At the HSE06 level, an O vacancy near the interface of amorphous SiO2 on β-Ga2O3(-201) (1.2 Å into the β-Ga2O3 from interface 2, at a site bonded to 3 Ga + 1 Si) (remark: one site in one model; a metastable level; this method missed its lab check) shows a vertical level above valence band of β-Ga2O3 (charge +1 to 0) of 4.34 eV, an E_relax after vertical transition (+1 → 0) of 1.51 eV, a vertical level above valence band of β-Ga2O3 (charge 0 to +1) of 1.07 eV, an E_relax after vertical transition (0 → +1) of 1.76 eV and a ΔQ (+1/0) of 8.6 amu^½ Å.